First-principles data

| crystal | symmetry | theory | avg. NN distance at the Ca site (7 neighbors) [Å] |
|---|---|---|---|
| WCuCa$_{2}$O$_{6}$ | C2/m | DFT-r2SCAN | 2.495 |